First-principles data

1. reduced-density amorphous InGaZnO₄ (ρ = 4.75 g cm⁻³), O atom (bonded to 2 In and 1 Ga; 3.84 Å from the defect) at interstitial H (charge -1; as H on metal; nearest metals Zn at 1.7 Å, In at 2.1 Å, Zn at 2.9 Å, In at 2.9 Å and Ga at 3.3 Å): r2SCAN (remark: such values missed their lab check; a learned potential made the glass; usually not the lowest form at this charge) ¹⁷O C_Q 5.35 MHz, ηQ 0.42